First-principles data

| formula | space group | system | method | remark | result |
|---|---|---|---|---|---|
| BaYCuSe3 | Cmcm | point defect Co_Cu | r2SCAN+rVV10 with HSE06 band edges | further charges may be stable | zero-phonon transition energy for hole capture by the q = 0 defect 0.90 eV; reorganisation energy λ for hole capture by a centre of charge 0 0.35 eV; average phonon energy ⟨ħω⟩ for hole trapping at a defect of charge 0 20 meV; lower bound on the HR factor for hole capture at charge 0 17.3; classical activation barrier to radiationless hole capture at a centre of charge 0 0.22 eV; free-to-bound emission peak (radiative hole capture, initial q = 0) 0.56 eV |
| C18H15CrNO3 | P-1 | C vacancy, site 2i at 0.01 0.17 0.91 | r2SCAN+rVV10 with HSE06 band edges | - | zero-phonon transition energy for hole capture by the q = -1 defect 3.24 eV; reorganisation energy λ for hole capture by a centre of charge -1 0.89 eV; average phonon energy ⟨ħω⟩ for hole trapping at a defect of charge -1 80 meV; classical activation barrier to radiationless hole capture at a centre of charge -1 1.54 eV; free-to-bound emission peak (radiative hole capture, initial q = -1) 2.34 eV; emission linewidth at 300 K for hole capture by the -1 charge state 0.66 eV |
| CdZn3Se4 | P-4m2 | point defect V_Cd | r2SCAN+rVV10 with HSE06 band edges | - | ZPL energy for electron capture by the -1 charge state 1.20 eV |
| SiO2 | I-42d | N on O's site | r2SCAN with HSE06 band edges | - | zero-phonon transition energy for hole capture by the q = -1 defect 4.00 eV; reorganisation energy λ for hole capture by a centre of charge -1 1.29 eV; average phonon energy ⟨ħω⟩ for hole trapping at a defect of charge -1 102 meV; lower bound on the HR factor for hole capture at charge -1 12.6; classical activation barrier to radiationless hole capture at a centre of charge -1 1.43 eV; free-to-bound emission peak (radiative hole capture, initial q = -1) 2.71 eV |
| Cd3Se2S | Cc | point defect S_i | r2SCAN+rVV10 with HSE06 band edges | - | ZPL energy for electron capture by the +1 charge state 1.29 eV; Franck-Condon shift dFC for capture of an electron by a center of charge +1 0.29 eV; avg. phonon energy (e⁻ capture at q = +1) 25 meV; lower-bound Huang-Rhys factor for capture of an electron by the defect with charge +1 11.6; classical barrier for electron capture by multiphonon emission at a center of charge +1 0.84 eV; PL peak position for radiative electron capture by the +1 charge state 1.00 eV |
| CsAsSe2 | Pbca | point defect Br_Se, 8c lattice site at (0.14, 0.03, 0.42) in reduced coordinates | r2SCAN+rVV10 with HSE06 band edges | - | ZPL energy for electron capture by the +1 charge state 1.21 eV; Franck-Condon shift dFC for capture of an electron by a center of charge +1 0.74 eV; avg. phonon energy (e⁻ capture at q = +1) 18 meV; lower-bound Huang-Rhys factor for capture of an electron by the defect with charge +1 40.3; classical barrier for electron capture by multiphonon emission at a center of charge +1 0.08 eV; PL peak position for radiative electron capture by the +1 charge state 0.48 eV |
| MgAl2SiN4 | I-42m | point defect V_Si | r2SCAN with HSE06 band edges | further charges may be stable | ZPL energy for electron capture by the +2 charge state 2.51 eV; Franck-Condon shift dFC for capture of an electron by a center of charge +2 0.89 eV; avg. phonon energy (e⁻ capture at q = +2) 61 meV; lower-bound Huang-Rhys factor for capture of an electron by the defect with charge +2 14.6; classical barrier for electron capture by multiphonon emission at a center of charge +2 0.74 eV; PL peak position for radiative electron capture by the +2 charge state 1.62 eV |
| 2H-MoS2 | P63/mmc | point defect Cr_Mo | r2SCAN+rVV10 with HSE06 band edges | - | zero-phonon transition energy for hole capture by the q = -1 defect 1.10 eV; reorganisation energy λ for hole capture by a centre of charge -1 0.14 eV; average phonon energy ⟨ħω⟩ for hole trapping at a defect of charge -1 31 meV; lower bound on the HR factor for hole capture at charge -1 4.6; classical activation barrier to radiationless hole capture at a centre of charge -1 1.58 eV; free-to-bound emission peak (radiative hole capture, initial q = -1) 0.95 eV |